Computed values

Zn3CdCsAs3 [Pmm2], neutral cadmium self-interstitial, 32-atom host supercell, chemical potentials taken from the elemental phases / HSE06 (remark: doubtful: it includes the strain energy of another functional's geometry) / formation enthalpy 2.87 eV
UBaSi2O8 [Cmcm], neutral oxygen self-interstitial, 24-atom host supercell, chemical potentials taken from the elemental phases / r²SCAN (remark: doubtful: it includes the strain energy of another functional's geometry) / formation enthalpy 3.08 eV
CdSe (cadmium(II) selenide) [R3m], neutral cadmium vacancy defect (site 1 of 3), 42-atom host supercell, Cd-rich regime / r2SCAN+rVV10+SOC (remark: doubtful: it includes the strain energy of another functional's geometry) / formation enthalpy 3.83 eV
HgMgSe2 [P1], neutral mercury vacancy defect (site 1 of 2), 32-atom host supercell, chemical potentials taken from the elemental phases / r²SCAN / formation enthalpy 1.67 eV
Ru3Ge7 [Im-3m], neutral germanium vacancy defect (7-fold site), 40-atom host supercell, Ge-rich regime / PET-MAD-S 1.6 (machine-learned potential) / formation enthalpy 1.81 eV
CoFeLaB2 [I-4m2], neutral cobalt-on-boron antisite, 25-atom host supercell, chemical potentials taken from the elemental phases / HSE06 (remark: doubtful: it includes the strain energy of another functional's geometry) / formation enthalpy 3.99 eV
InGa4Al2As7 [R3m], neutral Al-on-As antisite (site 5 of 7), 42-atom cell, from the pure elements / r2SCAN+D3(BJ) (remark: doubtful: it includes the strain energy of another functional's geometry) / formation enthalpy 2.81 eV
InVTiC [P63mc], neutral carbon vacancy defect, 32-atom host supercell, chemical potentials taken from the elemental phases / r²SCAN (remark: doubtful: the cells may be in different spin or electronic states, so their differences needn't come from the stated change) / formation enthalpy 3.16 eV
Ti2NbTa3C6 [P3m1], neutral tantalum vacancy defect (site 1 of 3), 48-atom host supercell, chemical potentials taken from the elemental phases / r²SCAN / formation enthalpy 4.29 eV
Zn4S2SeTe [P-4m2], neutral selenium-on-tellurium antisite, 32-atom host supercell, chemical potentials taken from the elemental phases / PBEsol / formation enthalpy -0.72 eV
W3Ta2C5 [P-6m2], neutral tungsten vacancy defect (site 2 of 2), 40-atom host supercell, chemical potentials taken from the elemental phases / r2SCAN+rVV10 / formation enthalpy 6.30 eV
SnAg2Sc2S6 [C2/m], neutral sulfur-on-silver antisite, 33-atom host supercell, chemical potentials taken from the elemental phases / r²SCAN / formation enthalpy 1.80 eV
ZrSc3N4 [Cmmm], neutral scandium vacancy defect (site 2 of 2), 32-atom host supercell, chemical potentials taken from the elemental phases / PET-OMat-S (machine-learned potential) / formation enthalpy 5.18 eV
Fe2Cr3MgO8 [R3m], neutral iron vacancy defect (4-fold site), 28-atom host supercell, chemical potentials taken from the elemental phases / PBEsol (remark: doubtful: the cells may be in different spin or electronic states, so their differences needn't come from the stated change) / formation enthalpy 0.86 eV
GaIn5N4As2 [Cm], neutral indium vacancy defect (site 2 of 5), 24-atom host supercell, chemical potentials taken from the elemental phases / r²SCAN / formation enthalpy 4.30 eV
AlGa6As6Sb [R3m], neutral arsenic vacancy defect (site 5 of 6), 42-atom host supercell, chemical potentials taken from the elemental phases / rev-vdW-DF2 (remark: doubtful: it includes the strain energy of another functional's geometry) / formation enthalpy 2.79 eV
CoZrSi3 [Cmmm], neutral cobalt vacancy defect, 50-atom host supercell, chemical potentials taken from the elemental phases / SevenNet-l3i5 (machine-learned potential) / formation enthalpy 1.39 eV
Sn3InAg4Ba2 [P-4m2], neutral indium-on-barium antisite, 30-atom host supercell, chemical potentials taken from the elemental phases / BEEF-vdW (remark: doubtful: it includes the strain energy of another functional's geometry) / formation enthalpy 2.42 eV
La2Zn4SnGe3 [P-4m2], neutral B interstitial, 30-atom cell, from the pure elements / HSE06 (remark: doubtful: it includes the strain energy of another functional's geometry) / formation enthalpy 1.78 eV
GaIn3PAs3 [P1], neutral arsenic vacancy defect (next to 4 In), 32-atom host supercell, chemical potentials taken from the elemental phases / r²SCAN / formation enthalpy 2.67 eV
Y8C3NS4 [R-3m], neutral yttrium self-interstitial, 32-atom host supercell, chemical potentials taken from the elemental phases / SevenNet-l3i5 (machine-learned potential) / formation enthalpy 5.46 eV
HfTi3O8 [Cm], neutral O vacancy (site 1 of 8), 36-atom cell, from the pure elements / SevenNet-0 (machine-learned potential) / formation enthalpy 4.35 eV
SnCaAs2O8 [C2/m], neutral arsenic vacancy defect, 48-atom host supercell, chemical potentials taken from the elemental phases / r2SCAN+rVV10 (remark: doubtful: it includes the strain energy of another functional's geometry) / formation enthalpy 8.63 eV
La4Sb3O4 [C2], neutral oxygen vacancy defect (site 2 of 3), 33-atom host supercell, chemical potentials taken from the elemental phases / MACE-MPA-0 (machine-learned potential) / formation enthalpy 5.71 eV
Al2AuTi [P4/mmm], neutral gold vacancy defect, 32-atom host supercell, chemical potentials taken from the elemental phases / optB88-vdW (remark: doubtful: it includes the strain energy of another functional's geometry) / formation enthalpy 2.31 eV
AlBN2 [P-4m2], neutral boron vacancy defect, 32-atom host supercell, chemical potentials taken from the elemental phases / MACE-MPA-0 (machine-learned potential) (remark: doubtful: the cell, or its vacuum, may be too small for this result) / formation enthalpy 5.41 eV
Zn2Hg3Cd3Se8 [Cmm2], neutral mercury vacancy defect (site 1 of 2), 32-atom host supercell, chemical potentials taken from the elemental phases / LDA (remark: doubtful: it includes the strain energy of another functional's geometry) / formation enthalpy 2.54 eV
Mo4S7Te [P3m1], neutral sulfur vacancy defect (site 6 of 7), 36-atom host supercell, chemical potentials taken from the elemental phases / MACE-MPA-0+D3(BJ) (machine-learned potential) / formation enthalpy 3.01 eV
CoBaO2 [P3121], neutral cobalt vacancy defect, 36-atom host supercell, chemical potentials taken from the elemental phases / PBEsol / formation enthalpy -0.22 eV
SrZnGa2Sn [Imm2], neutral Sn interstitial, 25-atom cell, from the pure elements / r2SCAN+rVV10 / formation enthalpy 3.38 eV
Al5GaSb6 [Pmm2], neutral antimony vacancy defect (site 4 of 4), 48-atom host supercell, chemical potentials taken from the elemental phases / MACE-MPA-0 (machine-learned potential) (remark: doubtful) / formation enthalpy 2.66 eV
Rh6HfSiP3 [P-6], neutral rhodium vacancy defect (11-fold site), 33-atom host supercell, chemical potentials taken from the elemental phases / MS-B86bl (remark: doubtful: it includes the strain energy of another functional's geometry) / formation enthalpy 1.73 eV